{"compound": "U2GaAl3", "space_group": "R-3m", "method": "r²SCAN", "density [g/cm³]": 9.04, "energy above competing phases [meV/atom]": 6, "cohesive energy [eV/atom]": 4.39, "states at Fermi level [per eV per atom]": 0.86}
{"compound": "Cs2MgCl4", "space_group": "I4/mmm", "method": "PBE0", "calculated band gap [eV]": 6.94}
{"compound": "SnZr8Si7", "space_group": "P-1", "method": "r²SCAN", "bulk modulus [GPa]": 141}
{"compound": "Sn2Na2Se3", "space_group": "I213", "method": "r²SCAN+rVV10", "volume [Å³ per atom]": 26.4}